Task: estimate the transition-state theory with Eckart tunneling on CCSD(T)//ωB97X-D3(BJ) result for the gas-phase ligand exchange BBr3 + AlCl3 → BBr2Cl + AlBrCl2 (remark: not checked against measurements; overstated, as the saddle lies below the reactants; its basis overbinds saddles with such heavy atoms, so the barrier is probably too low).
Answer: log10(k∞/cm³ molecule⁻¹ s⁻¹) at 100 °C -12.3, log10(k∞/cm³ molecule⁻¹ s⁻¹) at 200 °C -12.8, log10(k∞/cm³ molecule⁻¹ s⁻¹) at 300 °C -13.2 and log10(k∞/cm³ molecule⁻¹ s⁻¹) at 400 °C -13.4